First-principles data

At the r2SCAN level, the (11-1) surface of M-type GdTaO4 (C2/c) (ending in O over Gd) shows an empty surface states below conduction bottom of 0.20 eV and a tensile surface stress averaged over directions of 0.8 N/m.
At the r2SCAN level, neutral V_O in Sc4O (Cmce, no. 64) (under oxygen-rich conditions) shows a defect formation energy of 6.38 eV.
According to r2SCAN+rVV10, a Ba5TeSe4(001) slab (Immm, no. 71) (outermost layer half a plane of BaTe, subsurface Se) has an outer atoms move out from slab middle (Ba) of -0.26 Å and an outer atoms move out from slab middle (Te) of 0.06 Å.
According to r2SCAN with HSE06 band edges, La_Ca in clinopyroxene CaMgGe2O6 (at the allowed chemical potentials that minimize its formation energy) has a formation energy with Fermi level in mid gap of -0.52 eV.
At the r2SCAN+rVV10 level, neutral V_Mg in Mg3MnTe4 (P-4m2, no. 115) (Wyckoff 2f, x = 0.5, y = 0.5, z = 0.25, magnesium-rich growth conditions) shows a defect formation energy of 4.28 eV.
According to r2SCAN, a La2W3O12(11-1) slab (C2/c, no. 15) (outermost layer half a plane of O, subsurface O, O, WO, half a plane of O and La) has an outer atoms move out from slab middle (O) of 0.04 Å.
At the r2SCAN level, a random alloy of LuxSc1−xVO4 (x = 0.625) (I41/amd, no. 141) shows an energy of formation of -3.20 eV per atom.
According to r2SCAN with HSE06 band edges, O_i in hafnon (HfSiO4) (remark: further charges may be stable) has a unpaired electrons (charge +1) of 1, a unpaired electrons (charge 0) of 0.00, a unpaired electrons (charge -1) of 1 and a unpaired electrons (charge -2) of 0.00.